At the HSE06 on r2SCAN geometries level, an In atom (bonded to 5 O; to 6 O without the defect; 2.52 Å from the defect) at an O vacancy (charge +2; the missing O was bonded to 2 In and 2 Ga; nearest metals Ga at 2.0 Å, Ga at 2.3 Å, In at 2.5 Å, In at 2.5 Å and Ga at 3.0 Å) in amorphous InGaZnO$_{4}$ cooled from the melt at 3 K/ps (remark: such values missed their lab check, which had only other elements; a learned potential made the glass) shows a ¹¹⁵In quadrupolar coupling constant C_Q of 98 MHz.